Calculated properties

With ωB97M-V//PBE0-D3(BJ), we obtain for the gas-phase reaction Rh(hfac)(C2H4)2 → Rh(C2H4)2 + hfac (hfac: hexafluoroacetylacetonato) (remark: not checked against measurements; unsure, as CCSD(T) disagrees) a DH_298 (bond dissociation enthalpy) of 386.8 kJ/mol, a reaction Gibbs energy, ΔrG, at T = 298 K and p = 1 bar of 319 kJ/mol, a reaction Gibbs energy, ΔrG, at T = 500 K and p = 1 bar of 271 kJ/mol and a reaction Gibbs energy, ΔrG, at T = 700 K and p = 1 bar of 224 kJ/mol. With PBE0-D3(BJ), we obtain for the gas-phase reaction Cr(CO)5(N2) → Cr(CO)4(N2) + CO (remark: this method missed its lab check) a DH_298 (bond dissociation enthalpy) of 173.0 kJ/mol and a reaction entropy at 298 K and 1 bar of 169 J/(mol K). Calculations on the gas-phase reaction GaH2(SMe) → GaH2 + SMe with r2SCAN-D4//PBE0-D3(BJ) (remark: not checked against measurements) yield a DH_298 (bond dissociation enthalpy) of 337.8 kJ/mol. With r2SCAN-D4//PBE0-D3(BJ), we obtain for the gas-phase reaction Ti(OMe)3(OiPr) → Ti(OMe)2(OiPr) + OMe (remark: not checked against measurements) a DH_298 (bond dissociation enthalpy) of 393.8 kJ/mol. Calculations on the gas-phase reaction Ti(C5Me5)I3 → Ti(C5Me5)I2 + I with r2SCAN-D4//PBE0-D3(BJ) (remark: the functionals disagree widely) yield a DH_298 (bond dissociation enthalpy) of 239.0 kJ/mol. With PBE0-D3(BJ), we obtain for the gas-phase reaction SiMe3(NHSiMe3) → SiMe2(NHSiMe3) + Me a DH_298 (bond dissociation enthalpy) of 371.0 kJ/mol and a reaction entropy at 298 K and 1 bar of 170 J/(mol K). With PBE0-D3(BJ), we obtain for the gas-phase reaction ReO3(OtBu) → ReO3 + OtBu (remark: not checked against measurements) a DH_298 (bond dissociation enthalpy) of 411.0 kJ/mol and a reaction entropy at 298 K and 1 bar of 182 J/(mol K). Calculations on the gas-phase reaction SiCl3(dmae) → SiCl3 + dmae (dmae: 2-dimethylaminoethoxo) with PBE0-D3(BJ) (remark: not checked against measurements) yield a DH_298 (bond dissociation enthalpy) of 454.1 kJ/mol and a reaction entropy at 298 K and 1 bar of 203 J/(mol K). With r2SCAN-D4//PBE0-D3(BJ), we obtain for the gas-phase reaction GeH3(OSiMe3) → GeH3 + OSiMe3 (remark: not checked against measurements) a DH_298 (bond dissociation enthalpy) of 405.0 kJ/mol. With r2SCAN-D4//PBE0-D3(BJ), we obtain for the gas-phase reaction AlCl2(SMe) → AlCl2 + SMe (remark: not checked against measurements) a DH_298 (bond dissociation enthalpy) of 350.5 kJ/mol. Calculations on the gas-phase reaction MoCl(NH2)4 → MoCl(NH2)3 + NH2 with ωB97M-V//PBE0-D3(BJ) (remark: not checked against measurements; a ground state's spin is unsure) yield a DH_298 (bond dissociation enthalpy) of 254.1 kJ/mol, a reaction Gibbs energy, ΔrG, at T = 298 K and p = 1 bar of 203 kJ/mol, a reaction Gibbs energy, ΔrG, at T = 500 K and p = 1 bar of 168 kJ/mol and a reaction Gibbs energy, ΔrG, at T = 700 K and p = 1 bar of 133 kJ/mol. With r2SCAN-D4//PBE0-D3(BJ), we obtain for the gas-phase reaction AlMe2(iBu) → AlMe2 + iBu (remark: not checked against measurements) a DH_298 (bond dissociation enthalpy) of 299.8 kJ/mol. Calculations on the gas-phase reaction Y(NEtMe)3 → Y(NEtMe)2 + NEtMe with CCSD(T)//PBE0-D3(BJ) (remark: not checked against measurements) yield a DH_298 (bond dissociation enthalpy) of 352.8 kJ/mol. With r2SCAN-D4//PBE0-D3(BJ), we obtain for the gas-phase reaction Ti(SiMe3)Cl3 → TiCl3 + SiMe3 (remark: not checked against measurements) a DH_298 (bond dissociation enthalpy) of 183.6 kJ/mol. Calculations on the gas-phase reaction Hf(NHtBu)4 → Hf(NHtBu)3 + NHtBu with PBE0-D3(BJ) (remark: not checked against measurements) yield a DH_298 (bond dissociation enthalpy) of 400.4 kJ/mol and a reaction entropy at 298 K and 1 bar of 203 J/(mol K). Calculations on the gas-phase reaction ZrCl4(OMe2) → ZrCl4 + Me2O with ωB97M-V//PBE0-D3(BJ) (remark: not checked against measurements) yield a DH_298 (bond dissociation enthalpy) of 73.6 kJ/mol, a reaction Gibbs energy, ΔrG, at T = 298 K and p = 1 bar of 29 kJ/mol, a reaction Gibbs energy, ΔrG, at T = 500 K and p = 1 bar of -2 kJ/mol and a reaction Gibbs energy, ΔrG, at T = 700 K and p = 1 bar of -32 kJ/mol. Calculations on the gas-phase reaction WCl → W + Cl with PBE0-D3(BJ) (remark: a ground state's spin is unsure) yield a DH_298 (bond dissociation enthalpy) of 404.4 kJ/mol and a reaction entropy at 298 K and 1 bar of 89 J/(mol K). With CCSD(T)//PBE0-D3(BJ), we obtain for the gas-phase reaction SiCl3(NC4H8) → SiCl3 + NC4H8 (NC4H8: pyrrolidino) (remark: not checked against measurements) a DH_298 (bond dissociation enthalpy) of 408.8 kJ/mol. With ωB97M-V//PBE0-D3(BJ), we obtain for the gas-phase reaction AlMe2Cl(CO) → AlMe2Cl + CO (remark: this method missed its lab check) a DH_298 (bond dissociation enthalpy) of 28.3 kJ/mol, a reaction Gibbs energy, ΔrG, at T = 298 K and p = 1 bar of -13 kJ/mol, a reaction Gibbs energy, ΔrG, at T = 500 K and p = 1 bar of -41 kJ/mol and a reaction Gibbs energy, ΔrG, at T = 700 K and p = 1 bar of -69 kJ/mol. Calculations on the gas-phase reaction Hf(MeCp)(NMe2)3 → Hf(MeCp)(NMe2)2 + NMe2 with ωB97M(2)//PBE0-D3(BJ) (remark: not checked against measurements) yield a DH_298 (bond dissociation enthalpy) of 382.9 kJ/mol. With ωB97M(2)//PBE0-D3(BJ), we obtain for the gas-phase reaction GeCl2(OH)2 → GeCl2(OH) + OH (remark: not checked against measurements) a DH_298 (bond dissociation enthalpy) of 424.3 kJ/mol. With r2SCAN-D4//PBE0-D3(BJ), we obtain for the gas-phase reaction Ag(hfac)(N2) → Ag(hfac) + N2 (hfac: hexafluoroacetylacetonato) (remark: not checked against measurements) a DH_298 (bond dissociation enthalpy) of 56.2 kJ/mol. With r2SCAN-D4//PBE0-D3(BJ), we obtain for the gas-phase reaction SiF3(SH) → SiF3 + SH (remark: not checked against measurements) a DH_298 (bond dissociation enthalpy) of 389.3 kJ/mol. Calculations on the gas-phase reaction TiCl3(acac) → TiCl3 + acac (acac: acetylacetonato) with CCSD(T)//PBE0-D3(BJ) (remark: not checked against measurements) yield a DH_298 (bond dissociation enthalpy) of 379.2 kJ/mol. Calculations on the gas-phase reaction GaCpCl2 → GaCl2 + Cp with ωB97M-V//PBE0-D3(BJ) (remark: not checked against measurements) yield a DH_298 (bond dissociation enthalpy) of 254.0 kJ/mol, a reaction Gibbs energy, ΔrG, at T = 298 K and p = 1 bar of 197 kJ/mol, a reaction Gibbs energy, ΔrG, at T = 500 K and p = 1 bar of 158 kJ/mol and a reaction Gibbs energy, ΔrG, at T = 700 K and p = 1 bar of 119 kJ/mol. Calculations on the gas-phase reaction GaCl2(NEtMe) → GaCl2 + NEtMe with r2SCAN-D4//PBE0-D3(BJ) (remark: not checked against measurements) yield a DH_298 (bond dissociation enthalpy) of 281.2 kJ/mol. Calculations on the gas-phase reaction HfCl3(OH) → HfCl2(OH) + Cl with CCSD(T)//PBE0-D3(BJ) (remark: not checked against measurements) yield a DH_298 (bond dissociation enthalpy) of 505.2 kJ/mol. Calculations on the gas-phase reaction MoF3(OH)2 → MoF2(OH)2 + F with CCSD(T)//PBE0-D3(BJ) yield a DH_298 (bond dissociation enthalpy) of 424.3 kJ/mol. With r2SCAN-D4//PBE0-D3(BJ), we obtain for the gas-phase reaction Ti(NMe2)3(NEt2) → Ti(NMe2)3 + NEt2 (remark: not checked against measurements) a DH_298 (bond dissociation enthalpy) of 317.6 kJ/mol. Calculations on the gas-phase reaction Zr(NHtBu)(NMe2)3 → Zr(NMe2)3 + NHtBu with r2SCAN-D4//PBE0-D3(BJ) (remark: not checked against measurements) yield a DH_298 (bond dissociation enthalpy) of 372.7 kJ/mol. With ωB97M(2)//PBE0-D3(BJ), we obtain for the gas-phase reaction As(SiMe3)3 → As(SiMe3)2 + SiMe3 a DH_298 (bond dissociation enthalpy) of 312.4 kJ/mol. Calculations on the gas-phase reaction CdMe2 → CdMe + Me with PBE0-D3(BJ) (remark: the same calculation in ωB97M-V missed its lab check) yield a DH_298 (bond dissociation enthalpy) of 254.0 kJ/mol and a reaction entropy at 298 K and 1 bar of 152 J/(mol K).